First-principles data

| Compound | Symmetry | Case | Theory | Remark | Result |
|---|---|---|---|---|---|
| parallel MoS₂ bilayer whose stacking order changes from AbA BcB to AbA CaC as one layer slides over the other | - | atomic planes listed from the bottom, A/B/C for anions and a/b/c for cations | optB86b-vdW | not checked against measurements | peak interlayer shear stress τ_max 495 MPa |
| Ta(CH₃)₃Cl₂* dissociation into Ta(CH₃)₃Cl* and Cl* on Al-terminated Al₃Ta(110) with 17.2 preadsorbed H atoms per nm² | - | supercell area of 1.4 nm² | rev-vdW-DF2 | this method missed its lab check on clean surfaces' barriers; the barrier may be too high, as the path starts above the reactants' lowest state; the surface itself rearranges; the layer rearranges into a higher form than its reference, and a lower one may exist; the search may have missed a lower arrangement of the layer; may include a further rebuilding of the surface; it binds differently on the clean surface | difference in gas-referenced transition-state energy between the covered and clean surfaces (covered − clean) 0.41 eV |
| inverse spinel zinc orthostannate | P4₁22, #91 | arsenic replacing oxygen (As_{O}), 8d site, nearest neighbors 3 Zn + 1 Sn, mean bond length 2.04 Å, Δμ = 0 relative to the pure elements | DFT-HSE06 | a lower state may be missing; an unsure finite-size correction; not checked against measurements | defect formation energy at the valence band maximum (q = +7) -3.92 eV |
| gadolinium-doped Hf₀.₅Zr₀.₅O₂, antipolar orthorhombic phase (Pbca), 12.5% of cation sites doped, 3.12% of oxygen sites vacant as compensation | - | epitaxially strained to the (111) plane of the polar phase at -2% biaxial strain, in its own lowest-energy orientation, single Hf₁₄Zr₁₄Gd₄O₆₂ SQS | DFT-r2SCAN | not checked against measurements | shortest axis of the pseudocubic unit cell 5.078 Å; middle pseudocubic lattice parameter 5.124 Å; max(a_pc, b_pc, c_pc) 5.216 Å |
| gaseous Ir(allyl)2 | - | name: bis(allyl)iridium | binary-encounter-Bethe (BEB) theory on G0W0 levels//ωB97X-D3(BJ) | not checked against measurements | electron-impact total ionization cross section (TICS) at 50 eV 24.0 Å²; electron-impact total ionization cross section (TICS) at 70 eV 24.9 Å²; electron-impact total ionization cross section (TICS) at 100 eV 23.9 Å²; electron-impact total ionization cross section (TICS) at 200 eV 18.6 Å²; electron-impact total ionization cross section (TICS) at 500 eV 10.8 Å²; electron-impact total ionization cross section (TICS) at 1000 eV 6.54 Å² |
| a free-standing (0001) film of 6 cation layers cut from wurtzite (P63mc) ZnO | - | 2×2 cell, with 3 × (F⁻ added on the positive face and H⁺ added on the negative face) per 36 Å² cell | PBEsol on r²SCAN+rVV10 geometries | not checked against measurements; unsure, as the film's gap is nearly or fully closed in r2SCAN+rVV10; includes the effect of the field from its faces' net charge; the bare film is only metastable | reaction energy relative to the bare film per pair of charges added to the surfaces, with uptake of HF (negative if favorable) -1.627 eV |
| initially bare Ru(10-10), after adsorbing 6.5 S per nm² | - | 0.92 nm² cell | r²SCAN+rVV10 | r2SCAN+rVV10's magnetism here may be an artefact | broken back-bond count per simulation cell 0 |
| c-indium oxide | - | oxygen vacancy neighboring gallium replacing indium (V_{O}–Ga_{In}), most favourable atomic arrangement for each defect charge | DD-r²SCAN | not checked against measurements | relaxation volume ΔV_rel of the +2 charge state, Fermi energy at the valence band edge -4.9 Å³; Ω_rel for q = +2 with E_F at the conduction-band minimum 6.4 Å³; min. slope of formation energy vs. (001) biaxial tensile strain across orientational variants of the defect, q = +2, E_F = VBM 53 meV/%; (dE_f/dε_∥)_max over orientations, (001) biaxial strain, tension positive, q = +2, E_F = E_VBM 59 meV/%; dE_f/dε for uniaxial stress ∥ [110] (ε > 0 in tension, q = +2, E_F = E_VBM, min. over orientations) -6 meV/%; upper limit over orientations of the formation energy vs. tensile strain slope, uniaxial stress along [110], charge +2, Fermi energy at the valence band edge 47 meV/% |
| vanadium nitride | P-6m2, #187 | Nb dissolved, rich limits from the elemental reference phases or the onset of spontaneous vacancy formation, neglecting secondary compound phases | optB86b-vdW on r²SCAN geometries | the same calculation in r2SCAN missed its lab check | equilibrium activation energy Q for diffusion via V vacancies in the V-rich limit, measured from its lowest-energy site 7.07 eV; equilibrium E_a for V-vacancy-assisted diffusion from the ground-state site, N-rich 4.34 eV |
| the aqueous cleavage of the Si-C bond of Si(OH)F2-CH2SiH3 (a cluster model of SiC or SiCO) by H3PO4 | - | 3 further explicit waters, etchant at 1 mol/L, associative path | ωB97M-V/SMD//B3LYP-D4 | this method missed its lab check | electronic energy ΔE of the prereaction complex referenced to the free reactants -45.1 kJ mol⁻¹; ΔE_elec of TS1 (Si-O formation) vs. separated reactants -22.0 kJ mol⁻¹; E_el(adduct intermediate) − E_el(separated reactants) -36.5 kJ mol⁻¹; E_el(TS2, Si–C breaking and 2 H transfers) − E_el(separated reactants) 96.2 kJ mol⁻¹; electronic energy of the product complex relative to the isolated reactants -103.7 kJ mol⁻¹ |
| bilayer of BiTeI (I-Bi-Te from the bottom) on BiTeI (Te-Bi-I from the bottom) in AbC CaB stacking | - | atomic planes listed from the bottom, A/B/C for anions and a/b/c for cations | DFT (LDA) | not checked against measurements | interlayer sliding energy measured from the AbC AbC registry 74.66 meV per unit cell; vertical separation between the closest atomic planes of neighboring layers 3.843 Å |
| grain-boundary Ge in fcc Cu (Σ17 symmetric tilt, (410) plane, [001] axis) | - | 1 solute atom per 0.79 nm² | DFT-r2SCAN | only its sign was checked against measurements | Δ(2γ_int) per solute atom in the Rice-Wang model, solute in the as-cleaved position (negative = embrittling) -0.50 eV; areal change in separation energy caused by the solute, with no solute rearrangement to other sites on the fracture surface -0.10 J m⁻² |
| β-Si₃N₄(0001) with NH₂ and NH coverages of 6.0 and 6.0 nm⁻² | - | band of the N-H stretch of hydrogen-bonded NH2 bonded to Si (the higher in wavenumber of 2 such; one mode per cell) at the reacting site after the step N-HfCl(NH2)2* + NH3 → N-Hf(NH2)3* + HCl (earlier: HfCl4 binds at N-H and loses Cl as HCl, then NH3 replaces the grafted group's Cl with NH2, releasing HCl (twice)), 1.5 nm² surface cell | DFT-PBEsol | not checked against measurements; the product may have lower forms | surface-normal component of the infrared intensity per cell 64 km/mol |
| single Mg atom on free-standing monolayer 1H-MoTe₂ with one Te of the top layer substituted by O | - | - | rev-vdW-DF2 on r²SCAN+rVV10 geometries | not checked against measurements | penetration barrier from above, relative to the landing site 3.05 eV; ΔE‡ for upward passage through the sheet, relative to the landing site on the lower face 2.18 eV |
| InGaZnO₄ with an amorphous structure | - | reaction Ga-O + NH3 → Ga-NH2 + H-O of one molecule with one Ga-O bond, at one 1.91 Å bond between the attacked Ga (bonded to 5 O) and the leaving O (bonded to 2 Ga and 1 In, at 104° and 105° to the bond), selected for its low transition state | r²SCAN+rVV10 | this method missed its lab check on reaction energies; a learned potential made the glass; other bonds change too; the search is unsure in glasses with a metal | energy of reaction from the separated gas molecule and glass, negative when energetically favored 0.11 eV |
| originally bare monoclinic HfO₂(-111) on which O has been replaced by 2 Cl at 0.8 per nm² | - | recoil ejection of HfCl from the surface, HfCl kicked as a unit along the outward surface normal, shared ligands included, bound by 6 Hf-O and 1 Cl-Hf bonds, Hf 2.45 Å below the topmost atom, 1.31 nm² supercell, T = 0 K | PBEsol on r²SCAN geometries | not checked against measurements | energy required to fully detach neutral HfCl without re-optimisation of either fragment 21.51 eV |